Simulation summary

formula & space group & case & method & remark & result \\
\hline
scission of surface-bound C$_{2}$H$_{5}$ into surface-bound CH$_{3}$ and CH$_{2}$ on the Al/Ni termination of NiAl(110) & - & - & r2SCAN+rVV10//rev-vdW-DF2 & the same calculation in rev-vdW-DF2 missed its lab check & forward activation barrier from the adsorbed reactant 1.27 eV \\
β-Si3N4 & P63/m & Ga on Si's site, in its lowest form at each charge & HSE06 & not checked against measurements & relaxation volume (charge state -1, electron reservoir at the VBM) 6.7 Å3; trace of the relaxation volume tensor for q = -1, E$_{F}$ at the CBM 4.5 Å3; slope of defect formation energy vs. (001) biaxial tensile strain, charge state -1, Fermi level at VBM -150 meV/%; rate of change of the formation energy with uniaxial-stress tensile strain along [100], q = -1, Fermi energy at the valence band edge, lowest value over orientations -56 meV/%; strain coefficient of the formation energy (tension positive) for uniaxial loading along [100] with free lateral relaxation, most positive over orientations, charge -1, Fermi level at E$_{V}$ -24 meV/% \\